PBE0-D3(BJ) on r²SCAN+rVV10 geometries gives the reaction B-N + HCl → B-Cl + H-N of one molecule with one B-N bond in amorphous BN with sp² bonding (breaking one 1.51 Å bond picked to give a low-energy product, where the target B has 3 bonds to N and the outgoing N has 3 to B, the breaking one meeting the others at 105° and 135°) (remark: the glass is a bond-switching model; the molecule splits at another bond first) a calculated band gap E_g of the simulation cell (Γ point, product) of 4.35 eV.

PBE0-D3(BJ) on r²SCAN+rVV10 geometries predicts that the reaction Si-N + HCl → Si-Cl + H-N of one molecule with one Si-N bond in silicon-rich hydrogenated amorphous silicon nitride (SiN:H) with 13% H (modelled as Si52N56H16) (at one 1.76 Å bond picked for a low transition state, with the attacked Si bonded to 3 N and 1 Si, and the leaving N to 3 Si at angles of 106° and 117° to the bond) (remark: the glass is a bond-switching model) has a calculated band gap at Γ of the host cell before the molecule is added of 3.99 eV and a calculated Γ-point band gap of the supercell in the pre-reaction complex of 3.96 eV.

PBE0-D3(BJ) on r²SCAN+rVV10 geometries predicts that the reaction Si-O + HCl → Si-Cl + H-O of one molecule with one Si-O bond in H-containing amorphous SiOCN (11 at.% H, simulated as Si40O40N18C10H14) (representative scissile bond of 1.6 Å, attacked Si center 4-fold coordinated by O, departing O 2-fold by Si with a bond angle of 142°) (remark: the glass is a bond-switching model; the attacked bond doesn't fully break) has a calculated Γ-point band gap of the cell at the transition state of 6.57 eV and a calculated band gap E_g of the simulation cell (Γ point, product) of 6.59 eV.

PBE0-D3(BJ) on r²SCAN+rVV10 geometries predicts that the reaction Si-O + H2 → Si-H + H-O of one molecule with one Si-O bond in low-density non-crystalline SiO2 (attack on the Si of an SiO4 unit at one 1.63 Å bond chosen for a low saddle point, leaving O shared by 2 Si with a bridging angle of 125°) (remark: the glass is a bond-switching model) has a calculated band gap at Γ of the host cell before the molecule is added of 8.24 eV, a calculated Γ-point band gap of the supercell in the pre-reaction complex of 8.29 eV, a calculated Γ-point band gap of the cell at the transition state of 7.77 eV and a calculated band gap E_g of the simulation cell (Γ point, product) of 8.19 eV.

PBE0-D3(BJ) on r²SCAN+rVV10 geometries gives the reaction Si-Si + HBr → Si-Br + H-Si of one molecule with one Si-Si bond in hydrogenated amorphous silicon carbide (a-SiC:H, 42 at.% H, Si40C44H60 cell) (at one 2.39 Å bond picked for a low transition state, for a low product and as typical, with the attacked Si bonded to 2 C and 2 Si, and the leaving Si to 1 H, 2 C and 1 Si at angles of 98°, 116° and 116° to the bond) (remark: the glass is a bond-switching model) a calculated band gap at Γ of the host cell before the molecule is added of 4.35 eV, a calculated Γ-point band gap of the supercell in the pre-reaction complex of 4.24 eV, a calculated Γ-point band gap of the cell at the transition state of 3.97 eV and a calculated band gap E_g of the simulation cell (Γ point, product) of 4.35 eV.

PBE0-D3(BJ) on r²SCAN+rVV10 geometries predicts that the reaction Nb-O + H2S → Nb-SH + H-O of one molecule with one Nb-O bond in amorphous Nb2O5 (at one 1.86 Å bond picked as typical, with the attacked Nb bonded to 6 O, and the leaving O to 2 Nb at an angle of 145° to the bond) (remark: a learned potential made the glass) has a calculated band gap at Γ of the host cell before the molecule is added of 5.09 eV.

PBE0-D3(BJ) on r²SCAN+rVV10 geometries predicts that the reaction Sc-O + HF → Sc-F + H-O of one molecule with one Sc-O bond in amorphous Sc2O3 (at one 2.45 Å bond picked as typical, with the attacked Sc bonded to 7 O, and the leaving O to 5 Sc at angles of 89°, 89°, 92° and 155° to the bond) (remark: a learned potential made the glass) has a calculated band gap at Γ of the host cell before the molecule is added of 5.94 eV.

PBE0-D3(BJ) on r²SCAN+rVV10 geometries predicts that the reaction Zr-O + H2S → Zr-SH + H-O of one molecule with one Zr-O bond in ZrO2 with an amorphous structure (for one representative 2.04 Å Zr–O bond, attacked Zr coordinated by 6 O, leaving O by 3 Zr, at 106° and 142° to the breaking bond) (remark: a learned potential made the glass) has a calculated band gap at Γ of the host cell before the molecule is added of 6.01 eV and a calculated Γ-point band gap of the supercell in the pre-reaction complex of 5.42 eV.

PBE0-D3(BJ) on r²SCAN+rVV10 geometries gives the reaction Hf-O + H2 → Hf-H + H-O of one molecule with one Hf-O bond in Hf2Si2O5N2 with an amorphous structure (at one 2.17 Å bond taken as typical, where the attacked hafnium bonds to 6 O and 1 N and the departing oxygen to 1 Si and 2 Hf, making angles of 98° and 121° with the bond) (remark: a learned potential made the glass) a calculated band gap at Γ of the host cell before the molecule is added of 5.32 eV and a calculated Γ-point band gap of the supercell in the pre-reaction complex of 5.33 eV.

PBE0-D3(BJ) on r²SCAN+rVV10 geometries predicts that the reaction Ti-O + HF → Ti-F + H-O of one molecule with one Ti-O bond in amorphous SrTiO3 (at one 1.8 Å bond picked as typical, with the attacked Ti bonded to 4 O, and the leaving O to 1 Ti and 3 Sr at angles of 109°, 114° and 124° to the bond) (remark: a learned potential made the glass) has a calculated band gap at Γ of the host cell before the molecule is added of 5.25 eV.

r²SCAN+rVV10 predicts that the reaction Si-N + HCl → Si-Cl + H-N of one molecule with one Si-N bond in amorphous SiCN:H dielectric whose H atomic fraction is 21% (represented by Si46N32C26H28) (one bond of length 1.79 Å, chosen for low product energy, between the attacked Si (bound to 1 H and 3 N) and the departing N (bound to 3 Si, at 89° and 120° to the bond)) (remark: the glass is a bond-switching model; this glass's gap and easiest reactions may be those of defects) has a calculated band gap at Γ of the host cell before the molecule is added of 1.75 eV, a calculated Γ-point band gap of the supercell in the pre-reaction complex of 1.79 eV and a calculated band gap E_g of the simulation cell (Γ point, product) of 1.87 eV.

PBE0-D3(BJ) on r²SCAN+rVV10 geometries predicts that the reaction Zn-O + H2 → Zn-H + H-O of one molecule with one Zn-O bond in InGaZnO4 with an amorphous structure (at a single typical bond 2.06 Å long, where the attacked zinc has 5 Zn–O bonds and the leaving oxygen has 2 O–Zn and 2 O–In bonds, the reacting one at 84°, 115° and 138° to the others) (remark: a learned potential made the glass) has a calculated band gap at Γ of the host cell before the molecule is added of 3.42 eV and a calculated Γ-point band gap of the supercell in the pre-reaction complex of 3.52 eV.

PBE0-D3(BJ) on r²SCAN+rVV10 geometries predicts that the reaction Si-O + CH3OH → Si-OCH3 + H-O of one molecule with one Si-O bond in methyl-terminated OSG (SiCOH) with Me/Si ≈ 0.33 (Si30C10O55H30 cell) (attack on the Si of an SiO4 unit at one 1.62 Å bond chosen for a low saddle point, leaving O shared by 2 Si with a bridging angle of 122°) (remark: the glass is a bond-switching model) has a calculated band gap at Γ of the host cell before the molecule is added of 8.08 eV, a calculated Γ-point band gap of the supercell in the pre-reaction complex of 7.02 eV and a calculated band gap E_g of the simulation cell (Γ point, product) of 8.08 eV.

PBE0-D3(BJ) on r²SCAN+rVV10 geometries gives the reaction La-O + HBr → La-Br + H-O of one molecule with one La-O bond in La2Si2O7 with an amorphous structure (reaction at one typical 2.46 Å bond, where the attacked La has 6 O ligands and the departing O binds 1 Si and 2 La at 120° and 132° to that bond) (remark: a learned potential made the glass; the molecule falls apart with no barrier) a calculated band gap E_g of the simulation cell (Γ point, product) of 6.04 eV.

PBE0-D3(BJ) on r²SCAN+rVV10 geometries gives the reaction Al-N + CH3OH → Al-OCH3 + H-N of one molecule with one Al-N bond in AlN with an amorphous structure (at one representative 1.92 Å Al–N bond, attacked Al coordinated by 4 N, leaving N by 4 Al at 102°, 106° and 124° to that bond) (remark: a learned potential made the glass; the molecule falls apart with no barrier; the attacked bond doesn't fully break) a calculated band gap E_g of the simulation cell (Γ point, product) of 4.71 eV.

PBE0-D3(BJ) on r²SCAN+rVV10 geometries predicts that the reaction La-O + CH3OH → La-OCH3 + H-O of one molecule with one La-O bond in LaAlO3 with an amorphous structure (one reaction site selected for a low transition state, bond length 2.79 Å, 6 O on the attacked La, 4 La on the leaving O, angles to that bond at O of 87°, 127° and 130°) (remark: a learned potential made the glass; the molecule falls apart with no barrier; the attacked bond doesn't fully break) has a calculated band gap E_g of the simulation cell (Γ point, product) of 6.14 eV.

PBE0-D3(BJ) on r²SCAN+rVV10 geometries gives the reaction B-O + HCl → B-Cl + H-O of one molecule with one B-O bond in BSG dielectric containing four boron atoms per 15 silicon atoms (represented by Si30B8O72) (attack on B bonded to 3 O, cleaving one 1.37 Å bond to O that bridges 2 B at 130°, site chosen for low product energy) (remark: the glass is a bond-switching model) a calculated band gap at Γ of the host cell before the molecule is added of 8.28 eV, a calculated Γ-point band gap of the supercell in the pre-reaction complex of 8.21 eV, a calculated Γ-point band gap of the cell at the transition state of 7.28 eV and a calculated band gap E_g of the simulation cell (Γ point, product) of 8.03 eV.

PBE0-D3(BJ) on r²SCAN+rVV10 geometries gives the reaction Ta-O + CH3OH → Ta-OCH3 + H-O of one molecule with one Ta-O bond in Ta2O5 with an amorphous structure (local geometry of one site picked for low-energy transition and final states: 1.97 Å bond from the attacked Ta (6 O ligands) to the leaving O (bound to 2 Ta, 171° apart)) (remark: a learned potential made the glass) a calculated band gap at Γ of the host cell before the molecule is added of 5.48 eV and a calculated Γ-point band gap of the supercell in the pre-reaction complex of 5.49 eV.

r²SCAN+rVV10 gives the reaction Si-O + H2S → Si-SH + H-O of one molecule with one Si-O bond in HfSiO4 with an amorphous structure (one selected 1.61 Å bond with a low TS and a low product, the attacked Si bonded to 4 O, the leaving O bonded to 1 Si and 1 Hf at 137° to the bond) (remark: a learned potential made the glass; the highest of 2 saddles; the attacked bond doesn't fully break; a higher saddle may lie on the way) a calculated Γ-point band gap of the cell at the transition state of 3.88 eV.

PBE0-D3(BJ) on r²SCAN+rVV10 geometries gives the reaction Al-O + H2 → Al-H + H-O of one molecule with one Al-O bond in HfAl2O5 with an amorphous structure (at a single typical bond 1.79 Å long, where the attacked aluminum has 4 Al–O bonds and the leaving oxygen has 2 O–Al and 2 O–Hf bonds, the reacting one at 107°, 109° and 110° to the others) (remark: a learned potential made the glass) a calculated band gap at Γ of the host cell before the molecule is added of 6.43 eV and a calculated Γ-point band gap of the supercell in the pre-reaction complex of 6.39 eV.

PBE0-D3(BJ) on r²SCAN+rVV10 geometries gives the reaction Si-OH + CH3OH → Si-OCH3 + H2O of one molecule with one Si-OH bond in amorphous SiO2 (OH/Si = 1/6, modeled as Si36O75H6) (local environment of one typical 1.61 Å bond: 4 O around the attacked Si, 1 H and 1 Si on the leaving O, whose remaining bond makes 127° with that bond) (remark: the glass is a bond-switching model) a calculated band gap at Γ of the host cell before the molecule is added of 8.20 eV, a calculated Γ-point band gap of the supercell in the pre-reaction complex of 6.86 eV and a calculated band gap E_g of the simulation cell (Γ point, product) of 7.28 eV.

r²SCAN+rVV10 predicts that the reaction Ge-Se + HF → Ge-F + H-Se of one molecule with one Ge-Se bond in GeSe2 with an amorphous structure (attack on the Ge of an GeSe2 unit at one 2.44 Å bond chosen for a low saddle point, leaving Se shared by 2 Ge with a bridging angle of 94°) (remark: a learned potential made the glass) has a calculated band gap at Γ of the host cell before the molecule is added of 1.28 eV and a calculated Γ-point band gap of the supercell in the pre-reaction complex of 1.29 eV.

r²SCAN+rVV10 predicts that the reaction Si-O + HCl → Si-Cl + H-O of one molecule with one Si-O bond in Al2SiO5 with an amorphous structure (for one 1.6 Å Si–O bond chosen for a low-energy transition state, attacked Si bonded to 4 O, leaving O bonded to 1 Si and 1 Al with a bond angle of 115°) (remark: a learned potential made the glass; the molecule falls apart with no barrier; the attacked bond doesn't fully break) has a calculated band gap E_g of the simulation cell (Γ point, product) of 4.59 eV.

PBE0-D3(BJ) on r²SCAN+rVV10 geometries predicts that the reaction Si-N + HCl → Si-Cl + H-N of one molecule with one Si-N bond in Si2N2O with an amorphous structure (for one representative 1.7 Å Si–N bond, attacked Si coordinated by 4 N, leaving N by 3 Si, at 111° and 116° to the breaking bond) (remark: a learned potential made the glass; the molecule splits at another bond first; the attacked bond doesn't fully break) has a calculated band gap E_g of the simulation cell (Γ point, product) of 5.50 eV.

PBE0-D3(BJ) on r²SCAN+rVV10 geometries gives the reaction Ti-O + HBr → Ti-Br + H-O of one molecule with one Ti-O bond in amorphous TiO2 (at one 1.74 Å bond picked as typical, with the attacked Ti bonded to 6 O, and the leaving O to 2 Ti at an angle of 165° to the bond) (remark: a learned potential made the glass) a calculated band gap at Γ of the host cell before the molecule is added of 4.96 eV.

PBE0-D3(BJ) on r²SCAN+rVV10 geometries predicts that the reaction W-O + HF → W-F + H-O of one molecule with one W-O bond in WO3 with an amorphous structure (representative scissile bond of 1.94 Å, attacked W center 6-fold coordinated by O, departing O 2-fold by W with a bond angle of 121°) (remark: a learned potential made the glass; its cells are open ones, with large voids) has a calculated band gap at Γ of the host cell before the molecule is added of 4.34 eV and a calculated Γ-point band gap of the supercell in the pre-reaction complex of 4.32 eV.